First-principles data

PET-OMat-S (machine-learned potential) gives Ga13CN [R3m, #160] (remark: doubtful: the cell and its end members may not have kept one structure) a formation energy referenced to the R-3m phases of Ga13C2 and Ga13N2 of -2.600 meV per atom.